Y3AlN4 (R-3m) / PBE / ΔE_f: -1.4 eV atom⁻¹